Simulation summary

With r²SCAN+rVV10, we obtain for Fm-3m RbF(100) on Fm-3m NaCl(100) a work of separation W$_{sep}$ of 0.384 J m⁻², a minimum distance across the interface d$_{min}$ of 2.65 Å and an interface dipole of -1.82 eV. Calculations on the P$\bar{3}$m1 TiSe$_{2}$ (0001)/I4$_{1}$/a ZrGeO$_{4}$ (112) interface with r²SCAN+rVV10 yield a minimum distance across the interface d$_{min}$ of 2.97 Å and an interface dipole of -0.417 eV. With DFT-r2SCAN, we obtain for a (2$\bar{1}$$\bar{1}$2)-oriented Cr$_{7}$S$_{6}$Se$_{3}$Zn$_{2}$ surface (#162) a work function Φ of 4.16 eV. With r²SCAN+rVV10 with HSE06 band edges, we obtain for P6$_{3}$/mmc BN (0001) on R$\bar{3}$m NiCl$_{2}$ (0001), fit 2 a valence band offset E$_{v}$(BN) − E$_{v}$(NiCl$_{2}$) of 1.30 eV and a conduction band offset E$_{c}$(BN) − E$_{c}$(NiCl$_{2}$) of 2.58 eV.